Task: estimate the r2SCAN on HSE06 geometries result for the Cl_O-Si_Zr complex in baddeleyite (zirconium(IV) oxide) (charge 0, spin 1/2, on the O site with 3 Zr at a mean 2.09 Å, about C1 symmetry, nucleus: Zr with 6 O at 2.11 to 2.30 Å and 1 Cl at 2.54 Å, with the most spin) (remark: this charge is never the stable one).
Answer: spin density integrated over the atom's Voronoi cell 0.313 electrons

Q: What does r2SCAN on r2SCAN+rVV10 geometries give for a C atom (bonded to 3 H and C; 2.5 Å above the adsorbate-free surface's top heavy atom) of intact adsorbed acetylacetone (enol) on hydroxylated m-HfO2(001) at a bridging OH coverage of 7.6 nm⁻² (surface coverage 0.95 nm⁻²) (remark: at best metastable, as a reacted form is lower)?
A: The Q_Bader of C (ground state) is -0.01 e, the q_Bader(C) with the core hole (hole charge included) is -1.14 e and the Bader electrons gained by the adsorbate upon core-hole creation (overestimates the charge transfer) is 0.10.

Task: estimate the r2SCAN on r2SCAN+rVV10 geometries result for a surface O atom (bonded to O and 5 La; 3.4 Å below the adsorbate-free surface's top heavy atom) beside reacted Cl2 (split into 2 × Cl (on La)) on La2O3(0001) (hexagonal, hydroxylated, 10.0 OH/nm²) (surface coverage 0.83 nm⁻²) (remark: one of several forms of this termination; the surface is metastable, as it has a lower form; other products may be lower; a little less sure, as it converged slowly).
Answer: q_Bader(O) with the core hole (hole charge included) -0.45 e

Task: estimate the r2SCAN+rVV10 result for the reaction O-H* + ZnEt2 → O-ZnEt* + C2H6 (first ligand exchange) on β-Si3N4(0001) terminated with 6.0 OH and 6.0 NH groups per nm² (surface supercell of 1.50 nm²).
Answer: transition-state Bader charge of the reacting H atom 0.46 e, transition-state Bader charge of the reacting Zn atom 0.92 e and transition-state Bader charge of the reacting C atom -0.42 e

Task: estimate the hybrid DFT (HSE06) result for Co on Ge's site in rutile GeO2 [P42/mnm] (charge -2, spin 3/2, about D2h symmetry).
Answer: total spin population on the Co atoms 2.72 electrons, total spin population on the Ge atoms 0.01 electrons and total spin population on the O atoms 0.27 electrons

Q: What does r2SCAN+rVV10 give for the etch step (*C)3CH + NF2(g) → (*C)3C• + NHF2(g) (NF2• taking H) on fully H-terminated diamond(111) (1 ML, one H per top-layer C) (in-plane cell area of 0.88 nm²) (remark: this method missed its lab check on barriers; a state is metallic, and so sensitive to the k-mesh; semilocal DFT tends to lower or remove radicals' barriers)?
A: The E(TS) − E(adsorbed reactants) is 0.88 eV and the overall E_a (max. rise from any state to a later one, incl. desorption) is 1.29 eV.

Q: What does G0W0@ωB97X-D3(BJ)//ωB97X-D3(BJ) give for gaseous Hf(MeCp)2Me (name: methylbis(methylcyclopentadienyl)hafnium) (remark: not checked against measurements)?
A: The ionisation energy of occupied level 7, counted from the highest, degenerate levels grouped is 12.7 eV, the ionisation energy of occupied level 8, counted from the highest, degenerate levels grouped is 13.4 eV, the ionisation energy of occupied level 9, counted from the highest, degenerate levels grouped is 13.4 eV, the ionisation energy of occupied level 10, counted from the highest, degenerate levels grouped is 13.6 eV, the ionisation energy of occupied level 11, counted from the highest, degenerate levels grouped is 14.5 eV and the ionisation energy of occupied level 12, counted from the highest, degenerate levels grouped is 14.6 eV.

Q: What does RPBE//r2SCAN+rVV10 give for the reaction TiCl4 → TiCl3* + Cl* (dissociative adsorption) on bare anatase TiO2(101) (1.16 nm² cell) (remark: not checked against measurements)?
A: The ΔE_ads of the pre-reaction complex (negative when bound) is 0.56 eV and the energy change on forming the product from the separated reactants is 0.12 eV.

Task: estimate the r2SCAN with HSE06 band edges result for a Cr_Zn center in MgZnO2 [Pmc21] (ordered alloy, at the chemical-potential limit that minimizes the defect formation energy, μ_Cr = -1.46 eV and μ_Zn = 0 eV referenced to the elements) (remark: the host itself is unstable; the chemical potentials are unsure; the defect may not keep this charge in a larger cell; not checked against measurements).
Answer: ΔE_f(q = -1) with the Fermi energy at the VBM 7.08 eV

Task: estimate the DFT (r2SCAN) result for Ti diffusion along the (21-31) twin boundary in hcp Ru (remark: this method missed its lab check).
Answer: energy of substitutional Ti above the most favourable Ti configuration there 0.00 eV, E(Ti_Ru + V_Ru pair) − E(most stable Ti state there) 0.99 eV and ΔE of the Ti interstitial or interstitialcy vs. the most stable Ti configuration there 1.46 eV

Task: estimate the ωB97M-V/SMD//B3LYP-D4 result for the aqueous cleavage of the Si-O bond of Si(OH)F2-OSiH3 (a cluster model of SiO2) by HF (1 further explicit water, etchant at 1 mol/L, associative path) (remark: this method missed its lab check).
Answer: Int3 adduct free energy vs. free reactants (25 °C) 25.9 kJ/mol and Gibbs free energy of the product complex relative to the separated reactants at 25 °C 21.0 kJ/mol

Q: What does DD-r2SCAN give for Ga on Al's site next to Y on Al's site in alpha-Al2O3 [R-3c] (in its lowest form at each charge) (remark: not checked against measurements)?
A: The charge-state transition level (0/2-) referenced to the VBM is 8.77 eV, the pressure coefficient of the energy separation from the VBM up to the (0/-2) level is 43 meV/GPa and the pressure dependence of the (0/-2) level depth below E_C, d(E_C − E_T)/dP is 8 meV/GPa.

Task: estimate the r2SCAN+rVV10 result for a surface O atom (bonded to 2 Zn, and to B of the adsorbate; 1.8 Å below the adsorbate-free surface's top heavy atom) beside reacted B2H6 (rearranged) on fluorinated wurtzite ZnO(10-10) (F coverage 11.9 nm⁻²) (surface coverage 0.75 nm⁻²) (remark: the surface is metastable, as it has a lower form; other products may be lower).
Answer: shortest O-Zn bond distance 1.86 Å, O-Zn bond length (max) 1.93 Å and O–B bond length to the adsorbate 1.42 Å

Task: estimate the DFT (r2SCAN) result for decohesion between adjacent (10-10) planes in Ni2Al3 [P-3m1] (Strukturbericht D5₁₃, cleavage between adjacent atomic layers 1.16 Å apart (Al termination vs. mixed Ni–Al termination)).
Answer: rigid decohesion energy at an opening of 1.4 Å 2.870 J/m², rigid decohesion energy at an opening of 1.9 Å 3.498 J/m², rigid decohesion energy at an opening of 2.6 Å 3.911 J/m², rigid decohesion energy at an opening of 3.6 Å 4.163 J/m² and rigid separation energy in the large-separation limit 4.256 J/m²

Q: What does DD-PBE0 + transition-state theory with r2SCAN prefactors give for H_i in amorphous InGaZnO4 with a low mass density of 4.75 g/cm³ (N = 168 atoms, sample 7) (remark: a learned potential made the glass; the activation energy is too high, to judge by measurements)?
A: The common logarithm of the defect's effective diffusion coefficient in cm² s⁻¹, 100 °C, E_F = E_C, trapping at charge -1 included is -34.2, the common logarithm of the defect's effective diffusion coefficient in cm² s⁻¹, 200 °C, E_F = E_C, trapping at charge -1 included is -27.4, the common logarithm of the defect's effective diffusion coefficient in cm² s⁻¹, 300 °C, E_F = E_C, trapping at charge -1 included is -22.9 and the common logarithm of the defect's effective diffusion coefficient in cm² s⁻¹, 400 °C, E_F = E_C, trapping at charge -1 included is -19.8.

Task: estimate the DFT-PBEsol result for Gd-substituted GaN in the layered hexagonal phase, kept flat, with Gd at 33.3% cation-site occupancy (on a wurtzite-phase (0001) template at +2% epitaxial strain, single quasirandom Ga32Gd16N48 supercell) (remark: not checked against measurements).
Answer: a-axis lattice parameter 3.473 Å and c-axis length 5.051 Å

Task: estimate the r2SCAN on HSE06 geometries result for Be on Ga's site next to a vacancy of N in wurtzite GaN [P63mc] (charge +1, spin 1/2, about C3v symmetry, nucleus: Ga with 4 N at 1.94 to 1.95 Å, 3.22 Å from the atom with the most spin) (remark: this charge is never the stable one; rough, as it's sensitive to the k-mesh; the isotropic part lacks core polarization; in a test radical the isotropic part was over 25% off the all-electron value).
Answer: ⁶⁹Ga isotropic hyperfine coupling 25.1 MHz and ⁶⁹Ga anisotropic hyperfine parameter b (A∥ = a + 2b) 0.85 MHz

Task: estimate the DFT (r2SCAN) result for a Ga atom (bonded to 4 O; 3.44 Å from the defect) at an O vacancy holding one H (charge +1; as H on metal; the missing O was bonded to 2 In and 1 Zn; nearest metals In at 2.1 Å, Zn at 2.5 Å, Zn at 2.6 Å, In at 2.7 Å and Zn at 3.2 Å) in amorphous In-Ga-Zn oxide (In:Ga:Zn = 2:1:2) (remark: not checked against measurements; a learned potential made the glass; without the cell's charged background, about 0.2 eV higher per unit of positive charge; with the core hole its sign may differ).
Answer: initial-state Ga 1s core-level binding energy shift relative to the Ga average in the defect-free film 0.04 eV and initial-state chemical shift of the Ga 1s XPS binding energy from the same atom's defect-free value -0.05 eV

Task: estimate the DFT (r2SCAN) result for TaN [P-6m2] (WC-type structure, in tension along [2-1-13], other stresses relaxed) (remark: this method missed its lab check; in r2SCAN an instability sets in before the peak).
Answer: ideal tensile strength σ_ideal at the first Cauchy stress maximum 48.8 GPa and ideal strength normalized by Young's modulus 0.079

Task: estimate the r2SCAN+rVV10 result for a thin-film GaN(0001) capacitor (wurtzite phase, NbO2-terminated SrNbO3(001) electrodes, short-circuited) (N = 8 cation layers, cubic (Pm-3m) perovskite SrNbO3 electrodes in-plane strained to the film, one domain) (remark: not checked against measurements; an interface reacted; sensitive to the k-mesh).
Answer: electric field across the film thickness (negative when opposing the polarisation) 1.1 MV/cm

Q: What does LAK on r2SCAN geometries give for an O atom (bonded to 3 In and 1 Zn; 2.71 Å from the defect) at an O vacancy (charge 0; the missing O was bonded to 3 In and 2 Zn; nearest metals In at 1.5 Å, In at 2.3 Å, In at 2.4 Å, Zn at 2.4 Å and Zn at 2.5 Å) in amorphous In-Ga-Zn-O (In:Ga:Zn = 4:1:1) (remark: such values missed their lab check; a learned potential made the glass)?
A: The ¹⁷O QCC (C_Q) is -1.91 MHz.

Task: estimate the LAK on r2SCAN geometries result for a Ga atom (bonded to 5 O at 1.88 to 2.00 Å) in amorphous In-Ga-Zn oxide (In:Ga:Zn = 1:2:1) (defect-free, quenched sample 7) (remark: such values missed their lab check; a learned potential made the glass).
Answer: ⁷¹Ga QCC (C_Q) -9.4 MHz

Task: estimate the r2SCAN+rVV10 result for the etch step (*O)2SiF2 + Cl2(g) → (*O)SiClF2 + *OCl (Cl2 breaking the Si-O back bond; once the site has reacted with 1 HF) on α-cristobalite SiO2(101) with 4.9 F per nm² (1.63 nm² cell) (remark: charges from the smooth valence density).
Answer: overall Bader (AIM) charge on the atoms of gas-phase origin with the products adsorbed on the surface -0.49 e

Q: What does r2SCAN with semicore states give for an O atom (bonded to 2 In and 2 Zn at 2.02 to 2.20 Å) in non-crystalline In-Zn oxide of metal composition In:Zn = 2:1 (quenched sample no. 3, free of defects) (remark: such values missed their lab check; a learned potential made the glass)?
A: The ¹⁷O QCC (C_Q) is -3.02 MHz.

Task: estimate the ωB97M-V//PBE0-D3(BJ) result for the gas-phase reaction GaH3(thf) → GaH3 + THF (thf: tetrahydrofuran) (remark: this method missed its lab check).
Answer: ΔG_rxn at 500 K and 1 bar 0.0 kJ/mol and ΔG_rxn at 700 K and 1 bar -28 kJ/mol

Q: What does ωB97M-V//ωB97X-D3(BJ) give for the gas-phase abstraction MoH2(EtCp)2 + OH → MoH2(cyclo[C(CHCH3)CHCHCHCH])(EtCp) + H2O?
A: The κ_Eck at 100 °C for the highest-lying TS is 1, the κ_Eck at 200 °C for the highest-lying TS is 1, the κ_Eck at 300 °C for the highest-lying TS is 1 and the κ_Eck at 400 °C for the highest-lying TS is 1.

Task: estimate the ωB97M-V/SMD//B3LYP-D4 with no outer waters result for [Hg(C3H4N2)2(H2O)2]2+ in water (distorted seesaw, singlet, ligand bound by 2 ring N, protonated at ring N ×2; ligand, in any protonation state: pyrazole).
Answer: highest occupied MO energy -10.248 eV, orbital energy of the possibly diffuse LUMO 0.347 eV, ΔE_solv (continuum model) -749.5 kJ/mol and electric dipole moment μ (centre-of-mass origin) 6.09 D

Q: What does DFT (r2SCAN) give for an In atom (with a share of the trapped electrons; neighbours O at 2.11, 2.34, 2.43 and 2.64 Å; nearest metal In at 2.97 Å; 1.62 Å from the defect) at an O vacancy holding one H (charge -1; as H on metal; the missing O was bonded to 3 In and 1 Zn; nearest metals In at 1.6 Å, In at 2.0 Å, Zn at 2.1 Å, In at 2.7 Å and In at 3.4 Å) in amorphous In-Ga-Zn-O (In:Ga:Zn = 5:1:3) (remark: a learned potential made the glass; it may ionize in a larger cell; metals trap two of the electrons, and in HSE06 such forms are almost never as stable as charge +1)?
A: The number of s electrons gained within the atom's sphere on introducing the defect is 0.20.

Task: estimate the RPBE at r2SCAN's lattice result for the B_C-Cl_C complex in 4H-carborundum [P63mc] (4H structure, charge state -1, defect point group C1).
Answer: average distance between the defect B atom and 4 neighboring Si atoms 1.896 Å

Q: What does PBEsol on r2SCAN geometries give for vacancy-assisted silver migration in Mo3Al [Pm-3n] (Mo-site substitutional–vacancy pair, vacancy also on the Mo site) (remark: not checked against measurements)?
A: The solute–vacancy binding energy (positive = attractive) is 1.35 eV.

Q: What does r2SCAN on HSE06 geometries give for a Pd_Al center in AlN (aluminium nitride) (charge +1, spin 1, about C3v symmetry, nucleus: Al with 4 N at 1.87 to 1.91 Å, 3.02 Å from the atom with the most spin, mean of 3 alike) (remark: the isotropic part lacks core polarization)?
A: The ²⁷Al Fermi contact coupling A_iso is -5.02 MHz and the ²⁷Al dipolar hyperfine coupling b (A_∥ = a_iso + 2b) is 0.33 MHz.

Task: estimate the optB88-vdW//rev-vdW-DF2 result for the reaction SiHCl3* → SiHCl2* + Cl* on Si-terminated tetragonal MoSi2(112) precovered with 6.5 Br per nm² (1.24 nm² cell) (remark: the same calculation in rev-vdW-DF2 missed its lab check on clean surfaces' barriers; the surface itself rearranges; the layer rearranges into a higher form than its reference, and a lower one may exist; the layer has a lower arrangement that the search missed; the barrier may be too high, as the path starts above the reactants' lowest state; counts from the reactant's rearranged layer; the top may be too high, as its layer is in a higher form than the reactant's).
Answer: reverse activation barrier from the separately adsorbed products 2.05 eV